Computed values

PET-OMat-S (machine-learned potential) gives Zn4Te2SSe [C2] (ordered Amm2 structure) a V/N of 25.6 A^3/atom.